DFT results

r²SCAN+D3(BJ) run on W₃Ta₂S₁₀ in Cm, sheet, thickness 1 layer finished: electronic DOS in a window of about ±0.2 eV centered on the Fermi energy = 0.301 states/eV per atom
r²SCAN+D3(BJ)-ATM+SOC run on WNbTaSi₆ in Fmm2 finished: electronic DOS in a window of about ±0.2 eV centered on the Fermi energy = 0.243 states/eV per atom
r²SCAN run on CoFe₃Mn in Cm, (010) surface, 5.9 Å thin film finished: electronic DOS in a window of about ±0.2 eV centered on the Fermi energy = 0.774 states/eV per atom, spin polarisation of the electronic states near the Fermi level = -64.42 %, largest local magnetic moment (spin contribution) = 3.888 μ_B
MS-B86bl run on AlPd₄ in P2₁3, (001) surface, 13.2 Å thin film finished: electronic DOS in a window of about ±0.2 eV centered on the Fermi energy = 0.612 states/eV per atom
TM run on InRh₅Ta₄ in P4/mmm finished: electronic DOS in a window of about ±0.2 eV centered on the Fermi energy = 0.729 states/eV per atom
GGA-PBEsol run on Ga₂LaSr in P2₁/m, (010) surface, 4.3 Å thin film (remark: doubtful) finished: electronic DOS in a window of about ±0.2 eV centered on the Fermi energy = 0.943 states/eV per atom
GGA-PBEsol run on RuCaB in P4/nmm, (101) surface, 10.6 Å thin film finished: electronic DOS in a window of about ±0.2 eV centered on the Fermi energy = 0.525 states/eV per atom
MGGAC run on Al₅NiPdCa in Imm2, (100) surface, 9.8 Å thin film finished: electronic DOS in a window of about ±0.2 eV centered on the Fermi energy = 0.461 states/eV per atom
r²SCAN run on MoHfSi in P6̄2m, (101̄0) surface, 6.1 Å thin film finished: electronic DOS in a window of about ±0.2 eV centered on the Fermi energy = 0.886 states/eV per atom
LDA run on Al₂Ti₆C in Fm3̄m, (111) surface, 18.9 Å thin film finished: electronic DOS in a window of about ±0.2 eV centered on the Fermi energy = 1.548 states/eV per atom, largest local magnetic moment (spin contribution) = 0.000 μ_B
LDA run on Ca3RhIn3Ge2, (10-10) film, about 13 Å thick (on the ordered crystal's own axes), with Y for the outermost Ca finished: electronic DOS in a window of about ±0.2 eV centered on the Fermi energy = 0.607 states/eV per atom
r²SCAN+SOC run on Ir₄BaSi₄ in I4/m, (001) surface, 4.1 Å thin film (remark: doubtful) finished: electronic DOS in a window of about ±0.2 eV centered on the Fermi energy = 0.600 states/eV per atom
GGA-PBEsol run on Zn₂CuRh₃ in Cmmm, (010) surface, 18.9 Å thin film finished: electronic DOS in a window of about ±0.2 eV centered on the Fermi energy = 1.264 states/eV per atom
HSE run on AlRu₃Ta₂ in P4/mmm, (101) surface, 5.9 Å thin film finished: electronic DOS in a window of about ±0.2 eV centered on the Fermi energy = 0.507 states/eV per atom
r²SCAN run on Ga₂Cu₃Pd₄ in P3̄m1, (101̄0) surface, 14.5 Å thin film finished: electronic DOS in a window of about ±0.2 eV centered on the Fermi energy = 0.280 states/eV per atom
GGA-PBEsol run on SmOF in R-3m finished: electronic DOS in a window of about ±0.2 eV centered on the Fermi energy = 2.128 states/eV per atom, spin polarisation of the electronic states near the Fermi level = 100 %, largest local magnetic moment (spin contribution) = 4.940 μ_B
r²SCAN+D4 run on Al in P4132, (001) surface, 6.9 Å film finished: electronic DOS in a window of about ±0.2 eV centered on the Fermi energy = 0.416 states/eV per atom
BEEF-vdW run on CuPdHf in I4mm, (110) surface, 11.9 Å thin film finished: electronic DOS in a window of about ±0.2 eV centered on the Fermi energy = 0.560 states/eV per atom
HSEsol run on Mg2YAs2 in P-3m1, (11-20) surface, 10.7 Å film finished: electronic DOS in a window of about ±0.2 eV centered on the Fermi energy = 0.398 states/eV per atom
TM run on Hf2RuSi2 in P4/mbm, (100) surface, 18.8 Å film finished: electronic DOS in a window of about ±0.2 eV centered on the Fermi energy = 0.490 states/eV per atom
OFR2 run on V₃N₂ in R3̄c finished: electronic DOS in a window of about ±0.2 eV centered on the Fermi energy = 0.710 states/eV per atom
r²SCAN run on Y₂CaTe₃, (010) film, roughly 9 angstroms thick finished: electronic DOS in a window of about ±0.2 eV centered on the Fermi energy = 0.462 states/eV per atom
HSE run on GaZn₂Au₂Sc in P3̄m1, (112̄0) surface, 4.5 Å thin film finished: electronic DOS in a window of about ±0.2 eV centered on the Fermi energy = 0.283 states/eV per atom
HISS run on Au7Zn2Ga2 in Imm2, (010) surface, 6.2 Å film finished: electronic DOS in a window of about ±0.2 eV centered on the Fermi energy = 0.223 states/eV per atom
r²SCAN+rVV10 run on AlB2-type Ga₂Ba, (112̄0) surface, 17.5 Å thin film finished: electronic DOS in a window of about ±0.2 eV centered on the Fermi energy = 0.742 states/eV per atom
PBEsol+D3(BJ) run on Mg3Ga in Pm-3m finished: electronic DOS in a window of about ±0.2 eV centered on the Fermi energy = 0.388 states/eV per atom, average electron speed at the Fermi level = 10.38 10⁵ m/s
LDA run on Ni₂ScSb in Fm3̄m, (110) surface, 6.5 Å thin film (remark: doubtful) finished: electronic DOS in a window of about ±0.2 eV centered on the Fermi energy = 0.726 states/eV per atom
r²SCAN+rVV10 run on CrCuSrAs₂ in I4̄m2, (100) surface, 6.0 Å thin film finished: electronic DOS in a window of about ±0.2 eV centered on the Fermi energy = 0.378 states/eV per atom, spin polarisation of the electronic states near the Fermi level = 89.75 %, largest local magnetic moment (spin contribution) = 3.322 μ_B
GGA-PBEsol run on Ni₅Pt₂Fe₂, (100) film, approximately 12 Å thick, indexed in the unit cell of the ordered structure finished: electronic DOS in a window of about ±0.2 eV centered on the Fermi energy = 1.141 states/eV per atom, spin polarisation of the electronic states near the Fermi level = -68.80 %, largest local magnetic moment (spin contribution) = 2.802 μ_B
LDA run on AgInSe2 in P3m1 finished: electronic DOS in a window of about ±0.2 eV centered on the Fermi energy = 0.200 states/eV per atom
LDA run on Au2Ag2SnBi in I4mm, (100) surface, 8.3 Å film finished: electronic DOS in a window of about ±0.2 eV centered on the Fermi energy = 0.417 states/eV per atom
LDA run on Cd₆SSe₅ in Cmmm, (010) surface, 16.8 Å thin film finished: electronic DOS in a window of about ±0.2 eV centered on the Fermi energy = 0.360 states/eV per atom